First-principles data

CdSiP2 (I-42d), (110) surface, 18.0 Å film
functional: r²SCAN+D4
CBM depth below vacuum: 4.32 eV

FrMnBr<sub>3</sub> (P6<sub>3</sub>/mmc, No. 194), (10-10) slab, film thickness 13.2 Å
functional: HSE
remark: not the ground state
CBM depth below vacuum: 1.85 eV

InRhO<sub>3</sub> perovskite, (001) slab, film thickness 10.5 Å
functional: r²SCAN
CBM depth below vacuum: 4.30 eV

ordered SrSe<sub>0.8</sub>Te<sub>0.2</sub> (I4/m, No. 87), (001) slab, film thickness 9.4 Å
functional: HSE
CBM depth below vacuum: 1.94 eV

IrInO4 (I41md), (110) surface, 4.6 Å film
functional: r²SCAN
CBM depth below vacuum: 6.31 eV

Sr<sub>2</sub>NH (R-3m, No. 166), (10-10) slab, film thickness 5.4 Å
functional: HSE
CBM depth below vacuum: 1.94 eV

InAs (P4<sub>2</sub>/mnm, No. 136), (001) slab, film thickness 10.8 Å
functional: PBEsol+D3(BJ)
CBM depth below vacuum: 4.52 eV
expt.: InAs (phase not stated): electron affinity 4.9 eV (vacuum-cleaved surface)

Ba<sub>4</sub>Bi<sub>2</sub>S (C2/m, No. 12), (100) slab, film thickness 12.3 Å
functional: GGA-PBEsol
CBM depth below vacuum: 2.09 eV

K<sub>2</sub>NaScF<sub>6</sub>, (100)-oriented film, film thickness ~12 Å
functional: r²SCAN
CBM depth below vacuum: 1.36 eV

Al<sub>2</sub>TeSe<sub>4</sub> (I4/m, No. 87), (100) slab, film thickness 11.2 Å
functional: HSEsol
CBM depth below vacuum: 4.69 eV

LaPtSbO6 (P312), (11-20) surface, 5.3 Å film
functional: HSE
CBM depth below vacuum: 4.63 eV

KTaN<sub>2</sub> (I-42d, No. 122), (110) slab, film thickness 4.1 Å
functional: r²SCAN
CBM depth below vacuum: 2.56 eV

ordered ZrSe<sub>1.5</sub>Te<sub>0.5</sub> (Cc, No. 9), isolated sheet, 1-layer-thick film
functional: DFT-LDA
CBM depth below vacuum: 5.26 eV

In2S3 (Cm), sheet, 1 layer
functional: rVV10
remark: doubtful
CBM depth below vacuum: 5.35 eV

SrTe<sub>3</sub> (P-42<sub>1</sub>m, No. 113), (100) slab, film thickness 15.5 Å
functional: HSE
CBM depth below vacuum: 3.95 eV

TlGeF2Br (P21/m), sheet, 3 layers
functional: TM
remark: doubtful: the cell may not be fully relaxed
CBM depth below vacuum: 3.22 eV

double perovskite La₂NiRuO₆, (010) surface plane, 11.3 Å slab
functional: HISS
CBM depth below vacuum: 3.27 eV

CrAsTe (Pca2<sub>1</sub>, No. 29), (100) slab, film thickness 6.3 Å
functional: HSE12
CBM depth below vacuum: 4.70 eV

Mg<sub>2</sub>Cd<sub>3</sub>Se<sub>2</sub>Te<sub>3</sub> (Imm2, No. 44), (010) slab, film thickness 4.5 Å
functional: r²SCAN+rVV10
CBM depth below vacuum: 3.53 eV

Ba<sub>2</sub>Sr<sub>2</sub>P<sub>2</sub>O (I4/mmm, No. 139), (100) slab, film thickness 9.6 Å
functional: SG4
CBM depth below vacuum: 1.33 eV

Pb<sub>3</sub>SnSe<sub>3</sub>Te (P4mm, No. 99), (110) slab, film thickness 9.4 Å
functional: HSE
CBM depth below vacuum: 3.66 eV

RbSnCl2I (P-1), (110) surface, 18.4 Å film
functional: DFT-LDA
CBM depth below vacuum: 3.65 eV

Li<sub>2</sub>BaSrBi<sub>2</sub> (P-3m1, No. 164), (11-20) slab, film thickness 4.9 Å
functional: HSE
CBM depth below vacuum: 2.39 eV

Sn<sub>5</sub>S<sub>6</sub> (C2/m, No. 12), (010) slab, film thickness 11.2 Å
functional: HISS
CBM depth below vacuum: 4.14 eV

CdS (Pmmn), (010) surface, 19.1 Å film
functional: GGA-PBEsol
CBM depth below vacuum: 4.55 eV
expt.: CdS (P63mc): electron affinity 4.5 eV

MgSn<sub>2</sub>O<sub>3</sub> (Pmm2, No. 25), isolated sheet, 2L
functional: HISS+SOC
remark: doubtful
CBM depth below vacuum: 1.58 eV

MgCd<sub>4</sub>Se<sub>2</sub>Te<sub>3</sub> (R3m, No. 160), (11-20) slab, film thickness 4.5 Å
functional: GGA-PBEsol
CBM depth below vacuum: 3.56 eV

ordered AlP<sub>0.8</sub>Sb<sub>0.2</sub> (I-4, No. 82), (100) slab, film thickness 17.7 Å
functional: r²SCAN+rVV10
CBM depth below vacuum: 4.34 eV

ordered Mg<sub>0.5</sub>Hg<sub>0.5</sub>Te (I-42d, No. 122), (110) slab, film thickness 13.7 Å
functional: GGA-PBEsol
CBM depth below vacuum: 4.09 eV

TeO3 (C2/m), sheet, 1 layer
functional: r²SCAN+rVV10
CBM depth below vacuum: 6.18 eV

KO (Cmce, No. 64), (110) slab, film thickness 9.6 Å
functional: PBEsol+D3(BJ)
CBM depth below vacuum: 0.93 eV

InPbClI<sub>2</sub> (Cmcm, No. 63), isolated sheet, 1-layer-thick film
functional: rVV10
CBM depth below vacuum: 3.60 eV